hexagonal NaYPd10 (space group P6/mmm, no. 191) by DFT-PBE -> E_form -0.25 eV/atom
Li4OI2, nanosheet, in-plane εxx = εyy = +1.5% by DFT-PBEsol -> E(ε) − E(0) 1.540 meV atom⁻¹, avg. in-plane σ2D (tension > 0) 0.844 N/m
trigonal PtCoAl (space group P3m1, no. 156) by DFT-PBEsol -> magnetization M 0.26 Bohr magnetons per atom
MgZnSi2O6 (space group Cm), +0.5% biaxial strain in the (100) plane by PET-OMAD-S (machine-learned potential) -> E(ε) − E(0) 0.487 meV atom⁻¹, average in-plane stress (σxx + σyy)/2 (tensile > 0) 1.482 GPa
HfZr2S6 (space group P-3m1), -3.6% biaxial strain in the (10-10) plane by PET-MAD-S 1.6 (machine-learned potential) -> mean atomic volume 18.6 Å³ per atom
monoclinic ordered WSe0.25Te1.75 (space group Pm, no. 6) by PBE0@PBE -> theoretical electronic band gap 1.76 eV
ScSbSe2Te (space group R3m) by GW (G₀W₀@PBE) -> theoretical electronic band gap 0.92 eV
TaSe2 (space group R3m), on the lattice of TaS2 by PBE+D3(BJ) -> average nearest-neighbor distance 2.555 Å, mean Se-site bond distance (CN = 3) 2.556 Å